{"formula": "amorphous In-Zn mixed oxide with a molar In-to-Zn ratio of 2:1", "case": "O atom (bonded to 2 In and 2 Zn; 3.89 Å from the defect) at an O vacancy (charge 0; the missing O was bonded to 3 In and 1 Zn; nearest metals In at 1.6 Å, In at 2.1 Å, In at 2.4 Å, Zn at 2.7 Å and In at 3.7 Å)", "xc": "LAK on r²SCAN geometries", "remark": "such values missed their lab check; a learned potential made the glass; it may ionize in a larger cell", "C_Q(¹⁷O) [MHz]": -1.03}